{"compound": "monoclinic Hg2Zn2Cd2S3Se3", "space_group": "Cm, monoclinic", "method": "HSE", "remark": "doubtful: it includes the strain energy of another functional's geometry", "energy relative to the composition-weighted average of Cd2Hg4S3Se3 and Cd2Zn4S3Se3 in their Cm forms [meV atom⁻¹]": 11.29}